Simulation summary

## pristine MgO (100) facet, surface Mg atom (bonded to 5 O, and to F of the adsorbate; 0.2 Å above the adsorbate-free surface's top heavy atom) beside reacted HF (split into F (on Mg) and H (on O)), adsorption density 0.71 nm⁻²
PBEsol ΔSCF on r2SCAN+rVV10 geometries results
remark: its lab check passed, but had no case like this; other products may be lower
core-level Mg 2p3/2 binding-energy shift (relative to the substrate's own line): 0.61 eV